Calculated properties

RbHS in Cmcm, at 3 GPa, started as Ama2 / PBEsol / ΔH relative to Cmcm: 0.000 meV atom⁻¹